Simulation summary

We ran RPBE on the (201) face of SnPd6Sc (#123) (remark: on (201), C next to Pd and Sc, H to Pd) and found that its RPBE dissociative adsorption energy of CH4 (adjacent fragments) is 0.70 eV.
We ran RPBE on the (0001) face of In13Zn2Ag3Ni6 (#156) (remark: on the first side of (0001), C next to In, H to Ag) and found that its RPBE dissociative adsorption energy of CH4 (adjacent fragments) is 1.17 eV.
When the (11-20) face of RuZrRhScTe2 (#160) is calculated with RPBE (remark: on (11−20), C next to Ru, H to Ru and Sc), the RPBE dissociative adsorption energy of CH4 (adjacent fragments) is 0.08 eV.